formula	system	theory	remark	length of the shortest I-H···O H-bond, measured from the adsorbate H atom to the acceptor [Å]	largest adsorption-induced change in I-H bond length [Å]
HI adsorbed on α-cristobalite SiO2(101) with 2.4 OSiMe3 and 2.4 OH per nm²	coverage 0.61 per nm², intact	r²SCAN+rVV10	one of several forms of this termination	1.88	0.025